First-principles data

hydroxylated α-Al2O3(0001) surface with 15.3 bridging OH groups per nm², band of the O-H stretch of hydrogen-bonded OH bonded to two Al (one mode per cell) at the reacting site after the step O-H* + SiMe2(NMe2)2 → O-SiMe2(NMe2)* + HNMe2, 1.4 nm² cell by DFT-PBEsol (remark: not checked against measurements; the product may have lower forms) => out-of-plane IR intensity per cell 240 km/mol
amorphous Zr2Al2O7, reaction Zr-O + H2O → Zr-OH + H-O of one molecule with one Zr-O bond, at one 2.38 Å bond picked as typical, with the attacked Zr bonded to 7 O, and the leaving O to 1 Al and 3 Zr at angles of 87°, 90° and 129° to the bond, before the molecule comes by r²SCAN+rVV10 (remark: a learned potential made the glass) => QTAIM charge of the attacked Zr center 2.66 e, partial charge (Bader) on the leaving O -1.46 e
β-Si3N4(0001) with 6.0 OH and 6.0 NH per nm², bis(tert-butylimido)bis(dimethylamido)molybdenum adsorbed, 1.50 nm² cell by transition-state theory on r²SCAN+rVV10 (remark: not checked against measurements; the slab has a lower form) => Arrhenius Ea for molecular desorption at 250 °C 1.03 eV, log10 A (s⁻¹), molecular desorption, 250 °C 20.3, decadic logarithm of the molecular desorption rate constant in s⁻¹ at 150 °C 8.0, decadic logarithm of the molecular desorption rate constant in s⁻¹ at 250 °C 10.4, decadic logarithm of the molecular desorption rate constant in s⁻¹ at 350 °C 12.0, decadic logarithm of the molecular desorption rate constant in s⁻¹ at 450 °C 13.1
ruthenium silicide (Ru2Si) (space group Pnma), stoichiometric crystal by r²SCAN + transition-state theory with r²SCAN vibrations (remark: this method missed its lab check on diffusion in compounds; a lower path may exist) => Arrhenius activation energy of the a-axis mass-transport diffusion coefficient of complete formula units (not a tracer coefficient) at 300 °C 3.77 eV, base-10 logarithm of the formula-unit diffusion coefficient for net, non-tracer transport parallel to a, in cm²/s, at 100 °C -50.8, base-10 logarithm of the formula-unit diffusion coefficient for net, non-tracer transport parallel to a, in cm²/s, at 300 °C -33.1, base-10 logarithm of the formula-unit diffusion coefficient for net, non-tracer transport parallel to a, in cm²/s, at 400 °C -28.1, D0 for net transport of whole formula units (not tracer), ∥ a 1 cm²/s, activation volume for net-transport (non-tracer) diffusion of whole formula units along the a axis 0.95 atomic volumes
alpha-cristobalite SiO2 (101) surface, single silanol coverage 4.9 /nm², reaction O-SiHCl2* + H2O + H2O → O-SiHCl(OH)* + HCl + H2O (co-reactant's ligand exchange; following O-H* + SiHCl3 → O-SiHCl2* + HCl; the grafted Si is bonded to one O of the surface), 1.63 nm² cell by ωB97M-V//r²SCAN+rVV10 (remark: r2SCAN+rVV10 missed its lab check on barriers; a higher saddle may lie on the way) => activation barrier from the adsorbed state 0.63 eV, ETS relative to separated reactants -0.58 eV, activation energy of the reverse reaction starting from the adsorbed products 0.52 eV, energetic span of the reaction path, desorption included (largest rise from any state to a later one) 0.87 eV
amorphous InZnO_x (In/Zn = 1/3), In atom (with a share of the trapped electrons; neighbours O at 2.12, 2.15 and 2.16 Å; nearest metal Zn at 3.12 Å; 3.01 Å from the defect) at interstitial H (charge -1; as a hydroxyl; nearest metals Zn at 2.6 Å, In at 2.7 Å, In at 2.8 Å, Zn at 2.9 Å and Zn at 2.9 Å) by LAK ΔSCF on r²SCAN geometries (remark: not checked against measurements; a learned potential made the glass; it may ionize in a larger cell; metals trap two of the electrons, and in HSE06 such forms are almost never as stable as charge +1; without the cell's charged background, about 0.2 eV higher per unit of positive charge) => In 3d XPS binding energy shift vs. the mean over In atoms in the defect-free film -0.75 eV
bare Ru(0001) surface, surface Ru atom (bonded to 9 Ru, and to S of the adsorbate; level with the adsorbate-free surface's top heavy atom; one of 3 alike) beside reacted COS (split into CO (on Ru) and S (on Ru)), coverage 0.99 per nm² by PBEsol ΔSCF on r²SCAN+rVV10 geometries (remark: its lab check passed, but had no case like this; other products may be lower) => binding energy of the Ru 3d5/2 photoemission line (zero at the Fermi level, calibrated using one measured line) 279.76 eV, Ru 3d5/2 CLS relative to the substrate component -0.24 eV
titanium trialuminide (TiAl3) (space group I4/mmm), vacancy-mediated migration of Ta, on Al's site, paired with a vacancy of Al, rich limits set by the pure elements or spontaneous vacancies, ignoring other compounds by optB86b-vdW on r²SCAN geometries (remark: the same calculation in r2SCAN missed its lab check; a lower, disordered structure isn't counted; an upper bound; diffusion in real samples may be far faster) => activation energy of diffusion with equilibrium vacancies, Ti-rich 2.84 eV, activation energy of diffusion with equilibrium vacancies, Al-rich 3.38 eV
Al-terminated L12 Al3Sc(100) with one adsorbed C atom per cell, 134 Å² surface cell by r²SCAN + Boltzmann transport (remark: this method missed its lab check on pure metals) => 1 - p (0 for a specular surface) 0.555, one surface's contribution to (ρ − ρ0)d in a thick film 14.88 μΩ cm nm, σ_diff per defect 71.7 Å², resistivity-thickness product increment from surface defects, per unit areal density (1 nm⁻²), referenced to the clean surface 19.23 μΩ cm nm
low-density a-InGaZnO4 (ρ = 5.53 g/cm³), Zn atom (bonded to 4 O and 1 H; to 4 O without the defect; 1.79 Å from the defect) at an O vacancy holding one H (charge +1; as H on metal; the missing O was bonded to 1 Ga and 2 Zn; nearest metals Ga at 1.7 Å, Zn at 1.8 Å, Zn at 2.4 Å, Zn at 3.3 Å and Zn at 3.4 Å) by HSE06 on r²SCAN geometries (remark: such values missed their lab check; a learned potential made the glass) => QCC C_Q for Zn-67 -11.2 MHz
an isolated pair of neutral K and W atoms, lowest electronic state found, relative to the separate atoms by scalar-relativistic LDA (remark: not checked against measurements; lacks spin-orbit coupling, which matters here) => E_int at R = 1.6 Å 10.48 eV, E_int at R = 1.8 Å 4.263 eV, E_int at R = 2 Å 1.442 eV, E_int at R = 2.2 Å 0.030 eV, E_int at R = 2.4 Å -0.785 eV, E_int at R = 2.6 Å -1.271 eV
pentatitanium trisilicide (Ti5Si3) (space group P63/mcm), interstitial Ti (Ti(i)) by r²SCAN + transition-state theory with r²SCAN vibrations (remark: this method missed its lab check on diffusion in compounds; its lowest form is Ti on Si's site plus Si interstitial; a lower path may exist; uses lower magnetic states in which it wasn't relaxed) => log10 D_defect (cm²/s) at 300 °C, in-plane (⊥ c) -23.9